Task: estimate the BEEF-vdW result for SrBi2TiO6 in R3.
Answer: hole mass (harmonic mean over directions) 3.010 m_e and median energy of the optical transitions 5.532 eV

Task: estimate the r2SCAN result for Ag2AlGaGeO6 in C2.
Answer: hole mass (harmonic mean over directions) 2.003 m_e and median energy of the optical transitions 8.307 eV

Q: What does PBEsol give for open-framework silicon (Si24) (+1.6% uniaxial strain along [001])?
A: The hole mass (harmonic mean over directions) is 0.291 m_e, the energy relative to the unstrained cell is 2.086 meV/atom and the uniaxial stress, positive in tension is 1.945 GPa.
In experiments on unstrained Si (Fd-3m), the hole mass is 0.56 m_e (single value).

Q: What does EV93 give for PbBa₂Br₃I₃ in P6̄2c?
A: The hole mass (harmonic mean over directions) is 2.897 m_e.

Q: What does PBEsol give for Hg₂K₂STeSe in Cm?
A: The hole mass (harmonic mean over directions) is 0.321 m_e.

Q: What does PBEsol give for ordered NaSe₀.₅S₀.₅ in P6₃mc (+0.8% biaxial strain in the (10-10) plane)?
A: The hole mass (harmonic mean over directions) is 0.653 m_e, the energy relative to the unstrained cell is 0.260 meV/atom and the mean in-plane stress, positive in tension is 0.357 GPa.

Q: What does r2SCAN+D3(BJ) give for C₄S₆ in P2₁/c?
A: The hole mass (harmonic mean over directions) is 1.849 m_e.

Task: estimate the PBEsol result for CdSr₂O₂I₂ in C2/m.
Answer: hole mass (harmonic mean over directions) 1.107 m_e, shear modulus (Hill average) 16.11 GPa, Young's modulus (Hill average) 42.10 GPa, Poisson's ratio (Hill average) 0.307 and longitudinal speed of sound in a polycrystal 3.273 km/s

Q: What does PBEsol give for Lu₆TeO₁₂ in R3̄?
A: The hole mass (harmonic mean over directions) is 2.100 m_e, the shear modulus (Hill average) is 76.24 GPa, the Young's modulus (Hill average) is 197.4 GPa, the elastic constant C11 is 257.9 GPa and the elastic constant C12 is 126.9 GPa.

Q: What does PBEsol give for ScAuO₂ in R3̄m (on the lattice of AgScO2)?
A: The hole mass (harmonic mean over directions) is 0.352 m_e, the shear modulus (Hill average) is 46.37 GPa, the Young's modulus (Hill average) is 126.0 GPa, the elastic constant C11 is 211.0 GPa and the elastic constant C12 is 77.87 GPa.

Task: estimate the SCAN result for PtHf₃S₇Se in P3m1.
Answer: hole mass (harmonic mean over directions) 0.319 m_e

Q: What does r2SCAN give for Mg2CdZnTe4 in Cm?
A: The hole mass (harmonic mean over directions) is 0.449 m_e.